* Ca2CuAg [P4/mmm]: r2SCAN number of electrons in occupied 3d states per Cu atom 9.9, barycentre of the filled part of the Cu 3d band referenced to the Fermi energy -2.82 eV, number of electrons in occupied 4d states per Ag atom 9.9, barycentre of the filled part of the Ag 4d band referenced to the Fermi energy -5.11 eV